amorphous HfSiO₄ with one added Ni atom, charge 0, mean over cells' lowest sites
functional: r2SCAN
remark: this method missed its lab check; a learned potential made the glass
distance from Ni to its nearest atom: 1.84 Å

an extra Ni atom in amorphous Si4O5N2, charge 0, mean over cells' lowest sites
functional: r2SCAN
remark: this method missed its lab check; a learned potential made the glass
distance from Ni to its nearest atom: 1.84 Å

InP in F-43m, Ni on In's site at the P core of the 90° Shockley partial, Burgers vector 1/6⟨112⟩, line along ⟨110⟩, glide plane (111), core structure: glide set, with the double-period reconstruction, one defect per 16.7 Å of line
functional: r2SCAN
distance from Ni to its nearest atom (in the bulk, charge -1): 2.32 Å
Löwdin charge of Ni (in the bulk, charge -1): 0.86 e
Hirshfeld moment of Ni (in the bulk, charge -1): 1.29 μB